CuMn2(PO4)2 (space group P-1, no. 2) by r2SCAN+U → cV(298 K) 0.606 J/g·K
SrLaAgS3 (space group Pnma, no. 62) by r2SCAN+rVV10 → vibrational Helmholtz energy A_vib at 50 K 29 meV/atom, vibrational Helmholtz energy A_vib at 100 K 24 meV/atom, vibrational Helmholtz energy A_vib at 200 K 3 meV/atom, vibrational Helmholtz energy A_vib at 298 K -29 meV/atom, vibrational Helmholtz energy A_vib at 600 K -171 meV/atom, vibrational Helmholtz energy A_vib at 1000 K -418 meV/atom
K5ScO4 (space group Pmmn, no. 59) by r²SCAN → rms vibrational amplitude of O in the a direction at 298 K 0.134 angstrom, root mean square displacement (RMSD) of O along the crystallographic b axis at 298 K 0.129 angstrom, root mean square atomic displacement (O, ∥ c, 298 K) 0.127 angstrom
Bi3W2SbO12 (space group P1, no. 1), hole carriers by HSE06 + SOC → absolute Seebeck coefficient S(T = 300 K) at doping level N = 1e+18 cm⁻³ 658 μV/K, absolute Seebeck coefficient S(T = 300 K) at doping level N = 1e+19 cm⁻³ 460 μV/K, absolute Seebeck coefficient S(T = 300 K) at doping level N = 1e+20 cm⁻³ 264 μV/K, absolute Seebeck coefficient S(T = 300 K) at doping level N = 1e+21 cm⁻³ 84 μV/K